Formula, Symmetry, Case, Theory, Remark, E_form [eV]
tetragonal Ni₄HfSi₂, #136, "neutral missing nickel atom (v_Ni), 28 atoms per supercell, pure elements as reference", HSE, doubtful: it includes the strain energy of another functional's geometry, 1.75